DFT results

- LaBi2O4Te (P4/mmm): DFT-r2SCAN La 5d PDOS at EF (states/eV/La atom) 0.004, La 4f PDOS at EF (states/eV/La atom) 0.002, Bi 6s PDOS at EF (states/eV/Bi atom) 0.012, Bi 6p PDOS at EF (states/eV/Bi atom) 0.024, O 2p PDOS at EF (states/eV/O atom) 0.017, Te 5s PDOS at EF (states/eV/Te atom) 0.009